Simulation summary

When Si2SO3 (space group Cc) (54% unlike-species pairs, P1 ordering) is calculated with HSE06, the relative energy vs. the C2 ordering with 54% heteroatomic pairs is -5.847 meV atom⁻¹.
We ran r²SCAN on YAgCuSn (space group F-43m) and found that its atomic volume is 19.7 Å^3/atom.
We ran rev-vdW-DF2 on HfSnPtS6 (space group P3m1) and found that its conduction-band effective mass is 0.50 m_0.
We ran PBEsol on Sr2UCdO6 (space group Fm-3m) and found that its formation energy is -2.63 eV atom⁻¹.
When InSeBr (space group P63mc) is calculated with LDA, the formation energy is -0.79 eV atom⁻¹.
We ran r²SCAN on Mo4IrRhCo2 (space group P4/mmm) and found that its elastic tensor component C33 is 480.7 GPa, its elastic tensor component C44 is 183.6 GPa, its Voigt-Reuss-Hill Poisson ratio ν_VRH is 0.285, its polycrystalline longitudinal sound velocity is 6.347 km s⁻¹, its transverse elastic wave velocity in the polycrystal is 3.482 km s⁻¹ and its Debye characteristic temperature from elastic data is 483.0 K.
We ran HISS on MnNiZn2 (space group I4/mmm) (pressurized to 3 GPa) (remark: doubtful: it relaxed to a cell whose proportions differ from the given one's by over 8%) and found that its atomic volume is 13.2 Å^3/atom.
We ran r²SCAN on VFeCoRh (space group Pmmm) (remark: doubtful) and found that its formation energy is -0.21 eV atom⁻¹.
We ran BEEF-vdW on TaRuCo2 (space group P4/mmm) (-1.2% uniaxial strain parallel to [100]) and found that its minimum optical phonon frequency ω_min at the Γ point (imaginary modes negative) is 135.9 cm^-1.
We ran LDA on a sheet of InTe and found that its valence band maximum below the vacuum level is 5.66 eV.
When CsKCd2As2 (space group P3m1) is calculated with HSE06 (remark: doubtful: the gap is so narrow that the bands may be inverted), the directional harmonic mean hole mass ⟨1/m_h*⟩⁻¹ is 0.156 m_0.
We ran SCAN on MoCoGe (space group P63mc) (at 6 GPa) (remark: doubtful: it includes the strain energy of another functional's geometry) and found that its enthalpy difference with respect to the Pnma structure is 90.22 meV atom⁻¹.
We ran optB88-vdW on HfRuGa2 (space group Cmcm) and found that its electronic density of states near the Fermi level (within about 0.2 eV) is 0.710 states/eV per atom.
When HfTi2Te6 (space group P-31m) (33% unlike-species pairs, P-31m ordering) is calculated with rev-vdW-DF2, the atomic volume is 27.6 Å^3/atom.
We ran PBEsol on Nb4GaC3 (space group P63/mmc) ((0001) in-plane biaxial strain of -1.6%) and found that its atomic volume is 12.4 Å^3/atom.
We ran AM05 on TaV2Ni6Hg3 (space group Cmmm) (with the lattice vectors of TaV2Ni6Zn3) and found that its electronic density of states near the Fermi level (within about 0.4 eV) is 0.686 states/eV per atom.
When LiPt3 (space group Pm-3m) is calculated with OFR2, the electronic density of states near the Fermi level (within about 0.2 eV) is 0.562 states/eV per atom.
We ran r²SCAN on Al3GaS4Te2 (space group Cm) and found that its mean Al-site bond distance (CN = 4) is 2.386 Å.
When Fe2Co3Ge (space group P-3m1) is calculated with LDA, the electronic density of states near the Fermi level (within about 0.2 eV) is 1.062 states/eV per atom, the spin polarization near the Fermi level is -59.95 %, the largest local spin magnetic moment μ_spin is 2.611 μB, the spin-orbit-induced magnetic anisotropy energy (positive for an easy axis) is -0.009 meV atom⁻¹, the magneto-crystalline anisotropy energy (MAE) per volume (positive values favour an easy axis) is -0.130 MJ/m³ and the atomic orbital magnetic moment (most magnetic element) is 0.085 μB.
Measurements on WO3 (P21/c) find a smallest direct gap of 3.5 eV (direct optical gap, photoelectrochemical). When α-WO3 (space group P4/ncc) is calculated with HSE06 (remark: doubtful: the cell's symmetry or starting geometry may have kept it from a lower structure), the calculated lowest direct band-gap energy E_dir is 1.712 eV.
We ran PET-OMat-S (machine-learned potential) on NiRh7Pd2 (space group C2) ((001) in-plane biaxial strain of -0.8%) and found that its ΔE vs. the undeformed cell is 2.555 meV atom⁻¹ and its average in-plane normal stress (+ tensile, − compressive) is -3.731 GPa.
We ran r²SCAN on Ti3Ta5 (space group P4/mmm) (remark: doubtful) and found that its imaginary refractive index (589 nm) is 2.237.
We ran PBEsol on Sr2Zn3Ga4Si (space group P-4m2) ((001) in-plane biaxial strain of +0.8%) and found that its calculated VBM–CBM gap is 0.00 eV.
When MoNb2WSe8 (space group Pmm2) is calculated with GFN1-xTB (tight binding), the atomic volume is 18.5 Å^3/atom.